DFT results

With hybrid DFT (HSE06), we obtain for Mg₃Bi₂ (space group R3̄c, #167) (remark: doubtful: the gap is so narrow that the bands may be crossed or inverted) a calculated smallest direct gap of 0.109 eV. Calculations on MgVO₃ (space group Cmcm, #63) with r²SCAN+rVV10 yield a calculated widest gap near the Fermi level of 2.027 eV and a calculated gap between filled and empty levels of 1.806 eV. Calculations on Cs₂RbScF₆ (space group Fm3̄m, #225) with DFT (PBEsol) (remark: doubtful: the cell and its end members may not have kept one structure) yield an energy of mixing from Cs3ScF6 and Rb3ScF6 in the Fm-3m structure of -33.81 meV/atom. Calculations on the Ti₄VBi₂ (100) surface (space group I4/mcm, #140) (film thickness 10.4 Å) with DFT (PBEsol) yield a calculated band gap of 0.0 eV. With mBEEF, we obtain for a Ni substitutional on Ag (Ni(Ag)) in Pt₆AgIn (space group P4/mmm, #123) (1/4 substitution) (remark: doubtful: it includes the strain energy of another functional's geometry) a substitution energy of -0.4 eV. Calculations on the neutral Ca vacancy (V(Ca)) in CaRh₂Ge₂ (space group P4/nmm, #129) (simulation box of 30 atoms) with AM05 yield a density of states within about 0.4 eV of the Fermi level of 0.456 states/eV per atom. Calculations on a free-standing 2D crystal of Bi₂STeI₂ (space group Pm, #6) (1 layer thick) with r²SCAN+D3(BJ) yield a hole mass (harmonic mean over directions) of 0.714 m_e. Calculations on the Y₂Hf₂N₃ (001) surface (space group C2/m, #12) (film thickness 5.5 Å) with DFT (PBEsol) yield a work function of 3.7 eV.